DFT results

AuMg<sub>2</sub>N (R-3m) by PET-OMat-S (machine-learned potential) → volume 14.9 Å³/atom
NbIrAgAl (F-43m) by DFT-HSE06 → energy of formation -0.38 eV/atom
In<sub>2</sub>Ir (I4/mcm) by SevenNet-0 (machine-learned potential) → elastic constant C44 11.52 GPa, Poisson's ratio (Hill average) 0.402, longitudinal speed of sound in a polycrystal 3.240 km/s, transverse speed of sound in a polycrystal 1.309 km/s, elastic Debye temperature 160.0 K
CdHgSSe (P6<sub>3</sub>mc) by DFT-HSE06 → volume 27.4 Å³/atom
Co<sub>3</sub>Fe<sub>2</sub>Ge (P-3m1), uniaxial [0001] strain of -3% by DFT-r2SCAN → mean transverse strain 0.621 %
Nb<sub>2</sub>CaBaB<sub>8</sub> (Immm) by HSEsol → volume 11.0 Å³/atom
HfK<sub>2</sub>TeO<sub>6</sub> (Fm-3m) by WC → theoretical smallest direct gap 2.248 eV
V6Mn4CoPd (I4/mmm) by PET-OMat-S (machine-learned potential) → transverse speed of sound in a polycrystal 3.058 km/s, elastic Debye temperature 441.8 K
mercury(II) fluoride (Pnma) by DFT-PBEsol (remark: without LO-TO splitting) → top optical phonon 367 cm-1
CdLiCsS<sub>2</sub> (P3m1) by WC → energy of formation -1.05 eV/atom
K2ScSbTe3S (Pm) by SevenNet-0+D3(BJ) (machine-learned potential) → bulk modulus 28 GPa
VLa<sub>2</sub>MgO<sub>6</sub> (R-3) by DFT-HSE06 → lowest optical phonon at the zone centre (negative if imaginary) -78.69 cm⁻¹
Pb<sub>5</sub>Ge<sub>2</sub>Si<sub>3</sub> (Imm2), in the Sn<sub>5</sub>Ge<sub>2</sub>Si<sub>3</sub> lattice by SG4 → density of states within about 0.2 eV of the Fermi level 0.192 states/eV per atom
Hf<sub>4</sub>SiGe<sub>3</sub> (Pm) by DFT-r2SCAN → volume 17.8 Å³/atom
AgLi<sub>2</sub>NaI<sub>4</sub> (I-42m), -4.5% uniaxial deformation along [110], cell otherwise fixed by DFT-PBEsol → energy relative to the unstrained cell 4.881 meV/atom, uniaxial stress, positive in tension -1.012 GPa
Li<sub>2</sub>GeSe<sub>3</sub> (Imm2) by DFT (LDA) → theoretical band gap 0.53 eV
AgPdCaSi<sub>2</sub> (I-4m2) by PET-OMAD-S (machine-learned potential) → volume 17.7 Å³/atom
Sn<sub>3</sub>Pb<sub>7</sub> (C2/m), (001) biaxial strain, ε<sub>∥</sub> = +2%, ε<sub>⊥</sub> = 0 by DFT-PBEsol → mean distance to the nearest neighbour 3.419 Å, shortest distance from Pb to its first shell of neighbours 3.392 Å, longest distance from Pb to its first shell of neighbours 3.554 Å
SnZr<sub>2</sub>S<sub>5</sub>Se (P3m1), P = 3 GPa by r2SCAN+D3(BJ) → lowest optical phonon at the zone centre (negative if imaginary) 33.79 cm⁻¹
Nb<sub>2</sub>HfS<sub>6</sub> (P-31m) by PBEsol+DMFT → largest lasting moment of a d shell in the paramagnet 0.212 μB, largest instantaneous moment of a d shell 1.678 μB, mass enhancement of the quasiparticles 1.133
Rb2InBi (Cmcm) by MACE-MPA-0 (machine-learned potential) (remark: without LO-TO splitting) → top optical phonon 73 cm-1
Mg<sub>2</sub>Cd<sub>3</sub>STe<sub>4</sub> (R3m) by PET-OMAD-S+D3(BJ) (machine-learned potential) → elastic constant C44 9.96 GPa, Poisson's ratio (Hill average) 0.375, longitudinal speed of sound in a polycrystal 3.450 km/s, transverse speed of sound in a polycrystal 1.544 km/s, elastic Debye temperature 165.9 K
Ti3SSe5 (P3m1) by optPBE-vdW → volume 22.5 Å³/atom
InPt<sub>4</sub>Ba (F-43m) by RPA@r2SCAN → energy of formation -0.59 eV/atom